Simulation summary

At the DFT (r2SCAN) level, trigonal Co2 Fe1 Ti3 (space group P-3m1) shows a V_zz(Fe) of 0.06 ×10²¹ V/m² and an electric field gradient asymmetry η at the iron nucleus of 0.00.
According to DFT (r2SCAN), orthorhombic Ga1 Rh6 Zn5 (space group Cmmm) has an imaginary part of the interband dielectric function at 3 eV of 12 and an imaginary part of the interband dielectric function at 5 eV of 4.1.
According to r2SCAN+rVV10, orthorhombic F6 Ge1 Si1 (space group Fmmm) has a V_zz(Ge) of 4.23 ×10²¹ V/m², an electric field gradient asymmetry η at the germanium nucleus of 0.91, a modulus of the germanium nuclear quadrupole coupling e²Qq/h of 20.1 MHz, a highest-frequency Ge NQR line of 3.11 MHz, a V_zz(Si) of 1.40 ×10²¹ V/m² and an electric field gradient asymmetry η at the silicon nucleus of 0.62.
At the DFT (r2SCAN) level, Ti4InSbN2 (space group P-6m2) shows a density of states at the Fermi energy including spin-orbit interaction of 0.77 per eV per atom.
According to r2SCAN+U+rVV10, triclinic Mn3 O10 Zn1 (space group P-1) has a single-crystal elastic constant C45 of -0.5 GPa, a single-crystal elastic constant C46 of 2.1 GPa and a single-crystal elastic constant C56 of 1.6 GPa.
At the hybrid DFT (HSE06) level, LaAcIn2Se4 (space group P2/m) shows a computed bandgap of 1.51 eV.
According to DFT (r2SCAN), cubic Ni8 Rh1 Se8 (space group Fm-3m) has an unscreened plasma frequency of 2.72 eV, a v_F,rms of 2.43 ×10⁵ m/s, a figure of merit ρ_0λ of 18.3 ×10⁻¹⁶ Ω m² and a spin polarization P of the electric current of 25 %.
According to DFT (r2SCAN), trigonal Au1 Nb2 S4 Sn1 (space group P-3m1) has an average Au Bader charge of 0.17 e, an average Sn Bader charge of 0.43 e, an average Nb Bader charge of 1.55 e and an average S Bader charge of -0.93 e.